DFT results

When Al4P3As (space group Amm2) is calculated with PBE, the cell volume per atom is 21.5 Å3/atom.

When Cs4BaBr6 (space group R-3c) (+3.6% uniaxial strain along [11-20], other dimensions held) is calculated with PBEsol, the strain-induced change in total energy is 3.551 meV/atom and the applied uniaxial stress (σ > 0 for tension) is 0.724 GPa.

Experiment gives unstrained CdS (hexagonal, P63mc) a band gap of 2.42 eV. When cadmium sulfide (space group P63/mmc) (+2% biaxial strain in the (11-20) plane) is calculated with HSE06@PBE, the calculated minimum vertical band gap is 1.171 eV.

When ordered In0.75Ga0.25Te (space group I422) is calculated with LDA, the formation energy is -0.20 eV atom⁻¹.